DFT results

1. sixfold-coordinated site on the α-AlF3 (01-12) surface, ligand transfer F* + SiCl4 → Cl* + SiFCl3, which hands Cl to a top Al atom (originally bonded to 6 F; already with 2 Cl in place of as many F), 1.92 nm² supercell: r2SCAN+rVV10 (remark: not checked against measurements) adsorption energy before reaction (negative if bound) -0.67 eV
2. low-cristobalite SiO2(101) carrying 4.9 single silanol (≡Si–OH) sites per nm², etch step (*O)2ZrF2 + HCl(g) → (*O)ZrClF2···*OH (HCl adding across the Zr-O back bond; once the site has reacted with 1 HF; Zr in place of the reacting Si atom; the site also has a dative bond to *OH), cell area 1.63 nm²: r2SCAN+rVV10 (remark: not checked against measurements) adsorption energy before reaction (negative if bound) -0.46 eV, reaction energy (from the separated reactants to the product) -0.61 eV, reaction energy (from the separated reactants to the product, at the best site found) -0.74 eV